DFT results

| Compound | Space group | System | Theory | Remark | Total energy per atom referenced to zero strain [meV/atom] | Average in-plane normal stress (+ tensile, − compressive) [GPa] |
|---|---|---|---|---|---|---|
| CaFeOS | Cmc21 | -0.5% biaxial strain in the (001) plane | CHGNet 0.3.0 (machine-learned potential) | doubtful: it relaxed to a cell whose proportions differ from the given one's by over 8% | 0.151 | -0.302 |